| Formula | Space group | Case | Theory | Remark | Result |
|---|---|---|---|---|---|
| pseudomorphic Ni on Nb(110) | - | 2 monolayers | r²SCAN+rVV10 | - | work function Φ 4.15 eV; shortest bond from the contact layer to a substrate Nb atom 2.53 Å; Bader charge per atom in the first layer -0.42 e; absolute Hirshfeld spin moment per atom of the top layer 1.07 μ_B; top-layer ε_d relative to E_F -1.79 eV |
| CH₃ overlayer on Ir(111) | - | 1.03 nm² surface supercell | rev-vdW-DF2 | at best metastable in rev-vdW-DF2; a forced packing, past saturation | electron work function at a surface coverage of 13.6 nm⁻² 4.06 eV; mean atoms-in-molecules (Bader) net charge per adsorbate at 13.6 per square nanometre -0.14 e |
| adlayer of RhCp on Rh(111) | - | 1.01 nm² surface supercell | rev-vdW-DF2 | - | electron work function at a surface coverage of 1.0 nm⁻² 4.43 eV; mean atoms-in-molecules (Bader) net charge per adsorbate at 1.0 per square nanometre 0.26 e; electron work function at a surface coverage of 2.0 nm⁻² 3.94 eV; mean atoms-in-molecules (Bader) net charge per adsorbate at 2.0 per square nanometre 0.15 e; electron work function at a surface coverage of 3.0 nm⁻² 3.56 eV; mean atoms-in-molecules (Bader) net charge per adsorbate at 3.0 per square nanometre 0.08 e |
| coherently strained Fe film on fcc-Co(111) | - | 2 ML film | r²SCAN+rVV10 | - | work function Φ 5.25 eV; shortest bond from the contact layer to a substrate Co atom 2.50 Å; Bader charge per atom in the first layer 0.08 e; absolute Hirshfeld spin moment per atom of the top layer 2.81 μ_B; top-layer ε_d relative to E_F -1.10 eV |
| SiCl on Ni-terminated delta-Ni₂Si(100), cell setting b < a < c | - | 1.05 nm² surface supercell | rev-vdW-DF2 | at best metastable in rev-vdW-DF2 | electron work function at a surface coverage of 11.5 nm⁻² 5.41 eV; mean atoms-in-molecules (Bader) net charge per adsorbate at 11.5 per square nanometre 0.24 e |
| CH₃CH(CH₂)CH₃ adlayer on Al-terminated Al₃Ti(110) | - | 1.4 nm² surface supercell | rev-vdW-DF2 | - | electron work function at a surface coverage of 4.3 nm⁻² 4.38 eV; mean atoms-in-molecules (Bader) net charge per adsorbate at 4.3 per square nanometre -0.68 e; electron work function at a surface coverage of 5.0 nm⁻² 4.17 eV; electron work function at a surface coverage of 5.7 nm⁻² 4.03 eV |
| Mo | Im3̄m | freestanding 1.42 nm (100) film, number of atomic layers N = 9 | RPBE on rescaled r²SCAN geometries | this method missed its lab check on elements' work functions | work function 3.69 eV |
| initially bare Al(110), after adsorbing 4.4 Cl per nm² | - | 0.90 nm² cell | rev-vdW-DF2//r²SCAN+rVV10 | r2SCAN+rVV10 missed its lab check on level shifts | work function Φ 5.25 eV; modification-induced work function change, ΔΦ 1.00 eV |
| Ru | P6₃/mmc | unsupported nanowire of diameter 1.51 nm with its axis along [21̄1̄0], made, 36 atoms in one repeat length | RPBE on rescaled r²SCAN geometries | this method missed its lab check on elements' work functions | work function 4.56 eV |
| an adlayer of atomic Cl on Sc/Si-terminated ScSi(010) (axes c < a < b) | - | 1.16 nm² cell | rev-vdW-DF2 | the program warned about an electronic state | electron work function at a surface coverage of 6.9 nm⁻² 5.78 eV; mean atoms-in-molecules (Bader) net charge per adsorbate at 6.9 per square nanometre -0.68 e; electron work function at a surface coverage of 7.7 nm⁻² 5.89 eV; mean atoms-in-molecules (Bader) net charge per adsorbate at 7.7 per square nanometre -0.66 e |
| Al₂Cu | I4/mcm | freestanding 1.84 nm (110) film, 17 atomic planes, both surfaces truncated at the Al plane 1.35 Å above the next Al plane, ordered array of 4.9 O adatoms per nm² on the upper surface | r²SCAN | this method missed its lab check on elements' work functions | work function Φ averaged over both faces 4.41 eV |
| Ni grown pseudomorphically on Ta(110) | - | 3 ML film | r²SCAN+rVV10 | - | work function Φ 4.39 eV; shortest bond from the contact layer to a substrate Ta atom 2.49 Å; Bader charge per atom in the first layer -0.43 e; absolute Hirshfeld spin moment per atom of the top layer 0.84 μ_B; top-layer ε_d relative to E_F -1.47 eV |
| Ag | Fm-3m | free-standing 0.57 nm diameter [100] nanowire, 6 atoms per repeat | RPBE on rescaled r²SCAN geometries | this method missed its lab check on elements' work functions; may not be converged in k-points | work function 3.89 eV |
| Nb grown pseudomorphically on Mo(110) | - | 1 ML thick | r²SCAN+rVV10 | - | work function Φ 4.72 eV; shortest bond from the contact layer to a substrate Mo atom 2.76 Å; Bader charge per atom in the first layer 0.11 e; absolute Hirshfeld spin moment per atom of the top layer 0.00 μ_B; top-layer ε_d relative to E_F 0.80 eV |
| bare WC(0001), ending in W | - | inhibitor layer of aniline (bound by aniline → C6H6N* + ½ H2), surface cell area 0.88 nm², 1.1 molecules nm⁻² | r²SCAN+rVV10 | another form of the layer is likelier | work function Φ 3.75 eV |
| Re grown pseudomorphically on Ag(100) | - | 2 ML film | r²SCAN+rVV10 | - | work function Φ 4.41 eV; shortest bond from the contact layer to a substrate Ag atom 2.98 Å; Bader charge per atom in the first layer 0.11 e; absolute Hirshfeld spin moment per atom of the top layer 0.00 μ_B; top-layer ε_d relative to E_F -0.65 eV |
| Cu | Fm3̄m | freestanding 2.27 nm (111) film, number of atomic layers N = 11 | RPBE on rescaled r²SCAN geometries | this method missed its lab check on elements' work functions | work function 4.57 eV |
| CHC adlayer on the Si-terminated C54 TiSi₂(111) surface | - | 1.36 nm² surface supercell | rev-vdW-DF2 | the surface itself rearranges | electron work function at a surface coverage of 4.4 nm⁻² 4.23 eV; mean atoms-in-molecules (Bader) net charge per adsorbate at 4.4 per square nanometre -2.26 e; electron work function at a surface coverage of 5.9 nm⁻² 4.08 eV; mean atoms-in-molecules (Bader) net charge per adsorbate at 5.9 per square nanometre -2.19 e; electron work function at a surface coverage of 7.3 nm⁻² 3.96 eV; mean atoms-in-molecules (Bader) net charge per adsorbate at 7.3 per square nanometre -2.25 e |
| initially bare Ni(110), after adsorbing 5.9 H per nm² | - | 0.68 nm² cell | RPBE//r²SCAN+rVV10 | its electronic state is in doubt; r2SCAN+rVV10 missed its lab check on level shifts | work function Φ 4.38 eV; modification-induced work function change, ΔΦ 0.07 eV |
| an adlayer of NH3 on Mo/N-terminated β-Mo2N(001) | - | 1.08 nm² cell | rev-vdW-DF2 | - | electron work function at a surface coverage of 0.9 nm⁻² 3.51 eV; mean atoms-in-molecules (Bader) net charge per adsorbate at 0.9 per square nanometre 0.07 e; electron work function at a surface coverage of 3.7 nm⁻² 2.60 eV; mean atoms-in-molecules (Bader) net charge per adsorbate at 3.7 per square nanometre -0.02 e; electron work function at a surface coverage of 5.6 nm⁻² 2.56 eV; mean atoms-in-molecules (Bader) net charge per adsorbate at 5.6 per square nanometre -0.09 e |
| adlayer of CN on silicon-terminated RhSi (011) of MnP prototype (lattice constants b < a < c) | - | 1.58 nm² surface supercell | rev-vdW-DF2 | the surface itself rearranges; lies above a mixture of thinner and denser layers in rev-vdW-DF2 | electron work function at a surface coverage of 8.8 nm⁻² 7.92 eV; mean atoms-in-molecules (Bader) net charge per adsorbate at 8.8 per square nanometre -0.71 e |
| W | Im3̄m | freestanding 0.67 nm (110) film, 3-atomic-layer slab, ordered H adsorption on the top side at a coverage of 7 × 10¹⁴ atoms/cm² | r²SCAN | this method missed its lab check on elements' work functions | work function Φ averaged over both faces 4.78 eV |
| Pt grown pseudomorphically on Fe(100) | - | 1 ML thick | r²SCAN+rVV10 | - | work function Φ 5.02 eV; shortest bond from the contact layer to a substrate Fe atom 2.54 Å; Bader charge per atom in the first layer -0.54 e; absolute Hirshfeld spin moment per atom of the top layer 0.59 μ_B; top-layer ε_d relative to E_F -2.80 eV |
| coherently strained Pd film on bare cubic TaN(100) | - | 3 ML film | r²SCAN+rVV10 | includes a change of the substrate itself; a form with a torn or sheared substrate is lower; a soft, vacancy-free slab, unlike the real crystal; the slab's layers can slide, which moves energies by 0.2 eV | work function Φ 4.75 eV; shortest bond from the contact layer to a substrate N atom 2.16 Å; Bader charge per atom in the first layer -0.27 e; absolute Hirshfeld spin moment per atom of the top layer 0.00 μ_B; top-layer ε_d relative to E_F -1.53 eV |